GGA-PBE predicts that the monoclinic ordered ZrSi1.5Ge0.5 (100) surface [C2] (thickness t = 4.5 Å) has a surface energy σ of 1.33 J/m^2.
MACE-MPA-0 (machine-learned potential) gives neutral V_{Sr} in cubic perovskite SrSiO3 (vs. pure elements, 40 atoms/cell) a formation energy E_f of 7.89 eV.
PW91 gives the hexagonal close-packed Pt (11-20) surface (thickness t = 8.3 Å) a density of states within about 0.2 eV of the Fermi energy of 2.145 states/eV per atom.
LDA predicts that triclinic SbI3F8 [P-1] has a Hill shear modulus of 9.59 GPa, a polycrystalline Young's modulus (Hill) of 25.66 GPa, a maximum zone-centre vibrational frequency of the computational cell of 642.0 cm-1 and a νH of 0.339.
PET-OMat-S (machine-learned potential) gives rhombohedral AgCrSeTe [R3m] (remark: without LO-TO splitting) a maximum zone-center phonon frequency (no LO-TO splitting) of 235 cm-1.
PET-MAD-S 1.6 (machine-learned potential) predicts that hexagonal ordered ScTa0.5Nb0.5N2 [P-6m2] has a bulk modulus K of 249 GPa.
SevenNet-0+D3(BJ) (machine-learned potential) predicts that monoclinic HfSnS2Se2 [Pm] has an atomic volume of 23.0 Å3/atom.
GGA-PBE predicts that the (110) surface of RuFe2Ni [P4/mmm] (6.3 Å film) has a density of states within about 0.2 eV of the Fermi energy of 1.584 states/eV per atom, a spin polarization around the Fermi energy of -10.63 % and a maximum local spin moment of 2.970 Bohr magnetons.